Al3LiSi6 [Pmma] (species: O2) was studied in r2SCAN, where its negative of the reaction energy for O2 uptake equals 11.13 eV per molecule and its first-step O2 uptake by mass equals 25.0 %.